DFT results

monoclinic magnesium zirconium nitride Mg$_{2}$Zr$_{3}$N$_{5}$ (C2/m) was studied in r²SCAN, where its E$_{ad}$ of H using r²SCAN equals -0.22 eV. cubic intermetallic HfCoRuGa (F-43m) was studied in r²SCAN, where its mean atomic volume equals 14 A^3/atom. Within r²SCAN, triclinic niobium tungsten oxide NbWO$_{4}$ (P-1) is found to have a mean atomic volume of 11 A^3/atom. orthorhombic ordered K$_{0.5}$Na$_{0.5}$Ir$_{2}$ZnSi$_{2}$ (Pmma) was studied in r²SCAN+rVV10, where its mean atomic volume equals 18 A^3/atom.